formula  symmetry  case  method  remark  surface energy [J/m2]  lab value
wurtzite boron nitride(11-20) slab  -  6.4 Å thick film  PBE  doubtful: it includes the strain energy of another functional's geometry  2.24  -
elemental silver(001) slab  #225  6.1 Å thick film  LDA  doubtful: it includes the strain energy of another functional's geometry  1.32  Ag (Fm-3m): mean surface energy 1.12 J/m² (polycrystal)
wolframite-type nickel(II) tungstate(001) slab  -  9.8 Å thick film  PBEsol+U  not the ground state; doubtful: it includes the strain energy of another functional's geometry  1.46  -
rock salt silver(I) chloride(001) slab  -  22.2 Å thick film  r2SCAN  -  0.23  -
Cd3SSe2(100) slab  #44  4.3 Å thick film  MACE-MPA-0 (machine-learned potential)  -  0.22  -
PtPdGeSi  Pmn21  (100) surface, 5.4 Å film  PBEsol  -  1.51  -
TaW2CN2  Amm2  (010) surface, 4.4 Å film  r2SCAN+rVV10  doubtful: it includes the strain energy of another functional's geometry  3.32  -
AlB2N2P(100) slab  #44  4.0 Å thick film  MACE-MPA-0 (machine-learned potential)  -  0.90  -
aluminium sulfide(0001) slab  #167  10.9 Å thick film  r2SCAN  doubtful: it includes the strain energy of another functional's geometry  0.26  -
chalcopyrite copper indium diselenide(110) slab  #122  6.1 Å thick film  PBEsol  -  0.39  -
Ga2CO(11-20) slab  #156  6.7 Å thick film  PBE  -  1.04  -
SnBi(100) slab  #119  18.6 Å thick film  PET-OMAD-S (machine-learned potential)  -  0.30  -
niobium phosphide(110) slab  #109  5.9 Å thick film  PBE  -  2.16  -
TiPdSi2(100) slab  #31  5.9 Å thick film  vdW-DF  doubtful: it includes the strain energy of another functional's geometry  1.01  -
SrMg2FeH8(10-10) slab  #164  3.9 Å thick film  MS2  doubtful: it includes the strain energy of another functional's geometry  0.54  -
Ga2AlAs3  Imm2  (100) surface, 6.0 Å film  r2SCAN+D3(BJ)-ATM  -  0.93  -
CuBi2(101) slab  #140  6.6 Å thick film  PBEsol  -  0.40  -
NbVN2  P-6m2  (11-20) surface, 8.6 Å film  PW91  doubtful: it includes the strain energy of another functional's geometry  2.79  -
TlAlPAs(11-20) slab  #156  8.2 Å thick film  PBEsol  -  0.43  -
monoclinic aluminium niobate(001) slab  #12  18.5 Å thick film  PBEsol  -  0.84  -
Sc2O3  P-3m1  (11-20) surface, 10.1 Å film  PBE  doubtful: it includes the strain energy of another functional's geometry  1.50  -
rhenium ditelluride(110) slab  #205  4.6 Å thick film  PBE  doubtful: it includes the strain energy of another functional's geometry  0.57  -
In2GaN3  Cmc21  (100) surface, 10.4 Å film  LDA  -  1.73  -
Ga3AsSb2(11-20) slab  #156  6.3 Å thick film  MACE-MPA-0 (machine-learned potential)  -  0.43  -
hexagonal germania(0001) slab  -  9.5 Å thick film  PBEsol  -  0.63  -
ZrTi3N4(010) slab  #12  7.6 Å thick film  r2SCAN+D3(BJ)  doubtful: it includes the strain energy of another functional's geometry  3.39  -
WRuO4(100) slab  #65  10.1 Å thick film  PBE  doubtful: it includes the strain energy of another functional's geometry  1.52  -
Pb2TeS(11-20) slab  #166  4.4 Å thick film  optB88-vdW  doubtful: it includes the strain energy of another functional's geometry  0.31  -
Cu  Fm-3m  (110) surface, 3.8 Å film  PBE+D3(BJ)  doubtful: it includes the strain energy of another functional's geometry  2.38  Cu (Fm-3m): mean surface energy 1.72 J/m² (polycrystal)
1T-lithium titanium disulfide(10-10) slab  #164  11.7 Å thick film  PBEsol  -  0.68  -
W3Mo2(010) slab  #69  4.5 Å thick film  PBE  -  2.96  -
zinc blende gallium(III) arsenide(110) slab  -  16.3 Å thick film  PBE  -  0.57  surface energy 0.86 J/m² (zinc-blende, (110) face)